Formula  System  Theory  Remark  Result
W_Al substitutional defect at the NiAl(110)/Ru(0001) coincidence-lattice interface  1 solute per 0.93 nm², 8:15 surface unit cell match, twist angle 30°, Ru strain -0.2% and -2.2%  RPBE  not checked against measurements; an idealized interface, with no sites tried inside the Ru  solute segregation energy to the energetically preferred site from a substitutional site in bulk NiAl (negative if bound) -0.64 eV
Mn on Ni sites at the coincidence-matched bcc Ta(110)/NiAl(110) interface  substitution at the most open Ni site, coverage one solute per 0.70 nm², 2:3 surface-cell coincidence, twist 0°, Ta strained 0.1%/0.1%  DFT-r2SCAN  not checked against measurements; an idealized interface, with no sites tried inside the Ta  E_seg relative to a substitutional site in bulk NiAl (negative if bound) -0.45 eV